Computed values

[HISS+SOC] hexagonal As2 Co1 Hf1 Y1 [P6₃mc]: calculated band gap E_g = 0.21 eV
[r2SCAN] hexagonal Al2 Rh1(10-10) [P-62m], 18.4 Å thick layer: calculated band gap E_g = 0.00 eV